DFT results

| Compound | Space group | Case | Method | Result |
|---|---|---|---|---|
| CdIn2GeO6 | P-6m2, hexagonal | at 7.5 GPa | DFT (LDA) | V/N 12 Å3/atom |
| Au8WSSe6 | P3m1 | - | rVV10 | density of states N(E) averaged over approximately E_F ± 0.4 eV 0.711 states/eV per atom |